First-principles data

Within HSE06@PBE, aluminium arsenide (at 8 GPa) is found to have a calculated E_g^dir of 3.630 eV. Experimentally, AlAs (F-43m) at ambient pressure has a smallest direct gap of 3.13 eV.
Within Stillinger-Weber (force field), Zn₂STe (space group P-4m2) (ε_biax = +1.2% in the (001) plane) is found to have a ΔE vs. the undeformed cell of 2.685 meV per atom and a mean in-plane stress σ_∥ (positive = tensile) of 1.442 GPa.
RhAl₃ (space group Pm-3m) was studied in PET-OMAD-S (machine-learned potential), where its longitudinal wave speed c_L in a polycrystal equals 6.161 km/s, its polycrystalline transverse sound velocity equals 3.066 km/s and its elastic Debye temperature θ_D equals 422.7 K.
fluorite-type AuGa₂ (uniaxial strain ∥ [001]: +2.4%) was studied in r2SCAN, where its density of electronic states g(E) within roughly 0.2 eV on either side of the Fermi level equals 0.288 states/eV per atom, its mean Fermi velocity ⟨v_F⟩ equals 11.60 10⁵ m/s, its unscreened plasma energy averaged over polarisation directions equals 7.780 eV, its intraband plasma energy for polarisation parallel to the basal plane equals 7.643 eV, its ω_p ∥ c equals 8.047 eV and its ρ_0λ averaged over transport directions equals 10.41 10⁻¹⁶ Ω m².
Within PBEsol, Zr₂Ni (space group I4/mcm) (at 1.5 GPa) is found to have a ρ_0λ along c of 12.59 10⁻¹⁶ Ω m².
WMoCSi (space group P3m1) was studied in PBEsol, where its formation energy equals -0.12 eV per atom.
Within PBEsol, InAlO₃ (space group R3m) (ε_biax = +2.4% in the (0001) plane) is found to have an out-of-plane strain normal to (0001) of -2.013 %.
purple plague (AuAl₂) (ε_biax = +1% in the (001) plane) was studied in r2SCAN, where its density of electronic states g(E) within roughly 0.2 eV on either side of the Fermi level equals 0.293 states/eV per atom, its mean Fermi velocity ⟨v_F⟩ equals 11.09 10⁵ m/s, its unscreened plasma energy averaged over polarisation directions equals 7.717 eV, its intraband plasma energy for polarisation parallel to the basal plane equals 7.783 eV, its ω_p ∥ c equals 7.585 eV and its ρ_0λ averaged over transport directions equals 10.19 10⁻¹⁶ Ω m².